crystal  space group  functional  result
orthorhombic TiCu2K2Te4  No. 21  HSE06  calculated E_g (direct) 1.60 eV; calculated band-gap energy (incl. SOC) 1.35 eV; calculated lowest direct energy gap with spin–orbit effects 1.59 eV
C6O3N6  P63/m  r²SCAN+rVV10  CBM effective mass 3.10 m_0